| formula | space group | case | functional | remark | result |
|---|---|---|---|---|---|
| alpha-SnO | - | complex formed by Y on the Sn site and In on the Sn site, charge 0, atom: Y with 4 O at 2.21 to 2.22 Å, part of the defect | PBEsol ΔSCF on r²SCAN geometries | such values missed their lab check, which had only other elements; less sure, as charge may have moved towards the hole | Y 3d core-level shift with respect to Y_Sn in the +1 charge state -0.27 eV |
| ZnSe | F-43m | In on Zn's site at the Zn core of the 30° Shockley partial, Burgers vector 1/6⟨112⟩, line along ⟨110⟩, glide plane (111), core structure: glide set, unreconstructed, one defect per 16.0 Å of line | HSE06 on r²SCAN geometries | not checked against measurements; includes the potential of a charged line, which depends on the cell | (+1/-1) transition level above the bulk valence band maximum for the defect at the dislocation core 1.20 eV |
| gaseous WH2Cl2 | - | name: dichlorodihydridotungsten | binary-encounter-Bethe (BEB) theory on G0W0 levels//ωB97X-D3(BJ) | not checked against measurements | ⟨σ_ion v⟩ for Maxwellian electrons at kT_e = 2 eV 3.9e-16 m³/s; ⟨σ_ion v⟩ for Maxwellian electrons at kT_e = 3 eV 3.1e-15 m³/s; ⟨σ_ion v⟩ for Maxwellian electrons at kT_e = 5 eV 2e-14 m³/s; ⟨σ_ion v⟩ for Maxwellian electrons at kT_e = 10 eV 9.9e-14 m³/s |
| hydroxylated anatase TiO2(001), with 4.7 terminal OH per nm² | - | I atom (in HI2OTi; bonded to Ti; accepting an H bond from O; one of 2 alike) of the adsorbed product of the step O-TiI3* + H2O → O-TiI2(OH)* + HI (earlier: TiI4 binds at O-H and loses I as HI), coverage 0.78 per nm² | HSE06 ΔSCF on r²SCAN+rVV10 geometries | its lab check passed, but had no case like this; the real surface's full reconstruction is left out; the product may have lower forms | E_B(I 3d5/2) (adsorbate-free surface E_vac = 0, calibrated to one experimental line) 624.62 eV |
| single platinum adatom at the B-type step edge, with its triangular microfacet, on osmium (0001) | - | - | transition-state theory on RPBE with r²SCAN+rVV10's prefactor | the same calculation in r2SCAN+rVV10 missed its lab check on barriers | per-path rate constant for interlayer hopping down the step at 25 °C 9.5e+06 s⁻¹; per-path rate constant for interlayer hopping down the step at 100 °C 9.8e+07 s⁻¹; per-path rate constant for interlayer hopping down the step at 250 °C 1.4e+09 s⁻¹; per-path rate constant for interlayer hopping down the step at 400 °C 6.2e+09 s⁻¹ |
| a shorted capacitor of wurtzite ZnO (0001) between Ta(110) electrodes | - | 8 cation planes thick, bcc Ta strained to fit the film, single domain | PBEsol on r²SCAN+rVV10 geometries | the same calculation in HSE06 missed its lab check; an electrode reconstructed; an interface reacted; a band edge is near the Fermi level in r2SCAN+rVV10, so carriers may spill into the film | φ_Bn at the interface where P points from the electrode into the film -1.06 eV; φ_Bn at the interface where P points from the film into the electrode -0.54 eV; E_F − E_V at the interface that the polarisation points away from 1.76 eV; hole SBH at the interface on the head side of the polarization vector 1.24 eV |
| restructured a-Si₃N₄ with NH₂ and NH | - | one impact of a neutral 50 eV Ar atom, incidence at 75° to the normal, projectile path 0.93 Å from H 0.8 Å under the surface top and 1.55 Å from N 1.4 Å under the surface top, 0 K slab, when the force on the projectile is greatest | PBEsol on r²SCAN geometries | not checked against measurements; one trajectory, not a mean; a learned potential made the glass | potential energy referenced to the undisturbed surface and a distant projectile 5.09 eV |
| Ti(CH₃)Cl₃* + SiH₃* → Ti(CH₃)Cl₂* + SiH₃Cl* on Ti₅Si₃(0001) (Si/Ti termination) | - | - | harmonic transition-state theory on r²SCAN+rVV10//rev-vdW-DF2 | the same calculation in rev-vdW-DF2 missed its lab check on barriers; run without spin, with rev-vdW-DF2's change with spin added; the program warned about an electronic state; no saddle was found on the path | log10 of the reverse reaction rate per site in s⁻¹ at unit coverages and 300 °C -0.3 |